1. SrMoO4 (001)–Au (001) interface: r2SCAN+rVV10 equilibrium interfacial distance d0 2.39 Å
2. KTaO3/PbHf0.75Sn0.25O3 on PbHf0.75Sn0.25O3(001): a dielectric-dependent hybrid+SOC (remark: this method failed a lab check: barrier for electrons) conduction band offset ΔEc (positive if lower in KTaO3) 0.645 eV
3. TaC/c-BN (110) contact: r2SCAN with HSE06 band edges (remark: this method failed its lab check) n-type SBH 3.42 eV, p-type SBH 2.37 eV
4. AlGaN2 (100) (Pmc21) [wurtzite (11-20)]/Si (110) (Fd-3m): r2SCAN+rVV10 interfacial work of separation 2.60 J/m^2, closest atomic contact across the interface 1.79 Å, interface dipole Δ -0.65 eV
5. FeNi3 (100) (Pm-3m)/YB2 (10-11) (P6/mmm): r2SCAN+rVV10 interfacial work of separation 3.71 J/m^2, closest atomic contact across the interface 2.13 Å, ΔΦ (FeNi3 relative to YB2) 1.51 eV
6. Ag2GeS3 (100) (Cmc21)/BaS3 (100) (P-421m) junction: r2SCAN+rVV10 with HSE06 band edges valence band offset ΔEv (positive if lower in BaS3) 0.17 eV, conduction band offset ΔEc (positive if lower in BaS3) -0.66 eV
7. V-terminated V2AlC (0001)–Cu (111) interface: r2SCAN+rVV10 interfacial work of separation 4.27 J/m^2, work of adhesion (capped at twice the metal surface energy) 3.71 J/m^2, equilibrium contact angle 0 deg, equilibrium interfacial distance d0 2.18 Å
8. Ti3InN (100) (Pm-3m)/Co2FeGa (100) (Fm-3m): r2SCAN+rVV10 interfacial work of separation 5.95 J/m^2, closest atomic contact across the interface 1.97 Å, ΔΦ (Ti3InN relative to Co2FeGa) -0.61 eV
9. I-42d CuInS2(103) on I-42d CuAlSe2(103), fit 4: r2SCAN+rVV10 with HSE06 band edges (remark: not checked against measurements) valence band offset ΔEv (positive if lower in CuAlSe2) 0.01 eV, conduction band offset ΔEc (positive if lower in CuAlSe2) -1.11 eV
10. Immm V3B4(001) on Fm-3m TaC(100): r2SCAN+rVV10 interfacial work of separation 3.56 J/m^2, closest atomic contact across the interface 1.66 Å, ΔΦ (V3B4 relative to TaC) 0.55 eV
11. P-31m Ta2N(10-10) on Pnma Sb2S3(100): r2SCAN+rVV10 closest atomic contact across the interface 2.35 Å, interface dipole Δ -0.77 eV
12. TiSi(010)/Si(110) interface with Sb substituted for Si, 1.59×10¹⁴ cm⁻²: hybrid DFT (HSE06) (remark: an idealized interface; the same calculation in r2SCAN failed its lab check) electron SBH 0.41 eV, ΦBp 0.74 eV
13. In0.75Al0.25As0.875Sb0.125/AlSb interface, coherently strained to (110)-oriented GaSb: HSE06+SOC conduction band offset ΔEc (positive if lower in In0.75Al0.25As0.875Sb0.125) 1.143 eV, valence band offset ΔEv (positive if lower in AlSb) -0.181 eV, calculated bandgap of In0.75Al0.25As0.875Sb0.125 0.471 eV, calculated bandgap of AlSb 1.433 eV
14. CaTiO3 (001) (Pnma)/MgF2 (100) (P42/mnm): r2SCAN+rVV10 interfacial work of separation 1.64 J/m^2, closest atomic contact across the interface 2.00 Å, interface dipole Δ -1.91 eV
15. Cr/diamond (100) contact: r2SCAN with HSE06 band edges (remark: this method failed its lab check) n-type SBH 3.99 eV, p-type SBH 1.31 eV
16. Pmmn Cu3Al(100) on F-43m GaN(110): r2SCAN+rVV10 with HSE06 band edges (remark: this method failed a lab check: a barrier's change between two metals on one substrate) n-type SBH 1.13 eV, p-type SBH 1.87 eV